crystal, symmetry, case, theory, remark, formation energy [eV]
CNZr2, R-3m, "neutral N monovacancy (V(N)), 28-atom supercell, referenced to the pure elements", GGA-PBE, doubtful: it includes the strain energy of another functional's geometry, 2.9
AgAl3, P4/mmm, "neutral C interstitial defect (C(i)), (001) biaxial strain ε = -1%, 32-atom cell, Ag-rich limit", PBE+D3(BJ), doubtful: it includes the strain energy of another functional's geometry, 1.4
AlInMgO4, Imma, "neutral Al-on-In antisite (Al(In)), 28-atom supercell, referenced to the pure elements", BLYP, doubtful: it includes the strain energy of another functional's geometry, -5.4
VIr3, I4/mmm, "neutral Ir-on-V antisite, 32-atom cell, Ir-rich", r2SCAN meta-GGA, -, 0.0
ordered PbSe0.6Te0.4, C2/m, "neutral Cu interstitial defect (Cu(i)), 30-atom supercell, referenced to the pure elements", GGA-PBEsol, -, 1.1
Hg4S2SeTe, P-4m2, "neutral interstitial Hg (Hg(i)), 32-atom supercell, referenced to the pure elements", PET-MAD-S 1.6 (machine-learned potential), -, 1.3
HfZrSi2O8, I-4m2, "neutral Si vacancy (site 1 of 2), 36-atom cell, from the pure elements", GGA-PBE, doubtful: it includes the strain energy of another functional's geometry, 14.7
C3Ta2Zr, P-3m1, "neutral Ta-on-Zr antisite (Ta(Zr)), 24-atom supercell, referenced to the pure elements", r2SCAN+rVV10, doubtful: it includes the strain energy of another functional's geometry, 0.9
Ir3Mo, Pm-3m, "neutral H interstitial defect (H(i)), 32-atom host supercell, Ir-rich regime", GGA-PBEsol, -, 0.7
Al2GaInN4, Pm, "neutral Al monovacancy (V(Al)) (site 1 of 2), 32-atom supercell, referenced to the pure elements", PBE+D3, doubtful: it includes the strain energy of another functional's geometry, 9.0
PbGe, F-43m, "neutral Ge vacancy, 32-atom cell, Pb-rich", MACE-MPA-0 (machine-learned potential), -, 0.4
AlAs2In4Sb3, Cm, "neutral In monovacancy (V(In)) (site 3 of 4), 30-atom supercell, referenced to the pure elements", GGA-PBE, doubtful: it includes the strain energy of another functional's geometry, 1.2
TaMoS3Se, P3m1, "neutral Mo vacancy, 24-atom cell, from the pure elements", PBE+D3(BJ), -, 6.7
Ge2Pb3Si, P3m1, "neutral Pb monovacancy (V(Pb)) (next to 4 Ge), 24-atom supercell, referenced to the pure elements", GGA-PBE, -, 0.7
Ba3TaTi2O9, P4/mmm, "neutral Ba vacancy (site 1 of 2), 30-atom cell, from the pure elements", SevenNet-0 (machine-learned potential), -, 3.5
Mo2Se8TaW, Pmm2, "neutral Mo monovacancy (V(Mo)) (site 1 of 2), 24-atom supercell, referenced to the pure elements", PBE+D3(BJ), -, 4.0
CGe2Si3, P3m1, "neutral C monovacancy (V(C)), 24-atom supercell, referenced to the pure elements", r2SCAN meta-GGA, doubtful: it includes the strain energy of another functional's geometry, -0.8
NbO4Zr, P-4m2, "neutral Nb monovacancy (V(Nb)), 24-atom supercell, referenced to the pure elements", PET-MAD-S 1.6 (machine-learned potential), -, 2.6
HfN3Ti2, P2/m, "neutral N monovacancy (V(N)) (site 2 of 4), 24-atom supercell, referenced to the pure elements", r2SCAN+SOC, doubtful: it includes the strain energy of another functional's geometry, 3.5
3R-CaSi2, R-3m, "neutral Si vacancy, under -1.2% of biaxial strain in the (0001) plane, 48-atom cell, Si-rich", SevenNet-l3i5 (machine-learned potential), -, 2.1
perovskite-type RbNbO3, Amm2, "neutral Rb vacancy, 30-atom cell, from the pure elements", BLYP, doubtful: it includes the strain energy of another functional's geometry, 3.6
Pb2CdS2Se, P-3m1, "neutral Se vacancy, 24-atom cell, from the pure elements", MACE-MPA-0 (machine-learned potential), -, 1.8
B6P, R-3m, "neutral B monovacancy (V(B)) (next to 6 B), 28-atom host supercell, P-rich regime", r2SCAN meta-GGA, -, 4.7
LaYPt4Si4, Cmmm, "neutral Pt vacancy (site 1 of 2), 30-atom cell, from the pure elements", GGA-PBEsol, -, 3.3
ZrWN2, P-6m2, "neutral Zr vacancy, 32-atom cell, from the pure elements", PET-OMat-S (machine-learned potential), -, 2.8
Bi2Se3O10, C2/c, "neutral O vacancy (site 2 of 5), 30-atom cell, from the pure elements", SevenNet-0 (machine-learned potential), -, 0.6
Al10MoTi, P312, "neutral Ti-on-Al antisite (Ti(Al)) (site 4 of 5), 36-atom supercell, referenced to the pure elements", PET-OMat-S (machine-learned potential), -, -0.4
As3In5PSb, Cm, "neutral As monovacancy (V(As)) (site 2 of 3), 30-atom supercell, referenced to the pure elements", GGA-PBEsol, doubtful, 2.2
Fe3Li4MoP4, Amm2, "neutral Li monovacancy (V(Li)) (next to 3 Fe, 4 Li, 1 Mo and 5 P), 24-atom supercell, referenced to the pure elements", GGA-PBE, -, 1.5
NbS4Se2Sn2, P3m1, "neutral interstitial Sn (Sn(i)), 36-atom supercell, referenced to the pure elements", optB86b-vdW, doubtful: it includes the strain energy of another functional's geometry, 1.1
BiCoZr, F-43m, "neutral Bi monovacancy (V(Bi)), 24-atom supercell, referenced to the pure elements", MACE-MPA-0 (machine-learned potential), -, 3.7
Pt, R-3m, "neutral interstitial Pt (Pt(i)), 27-atom supercell at +2.4% equibiaxial strain parallel to (111), pure elements as reservoirs", MEAM (force field), -, 8.3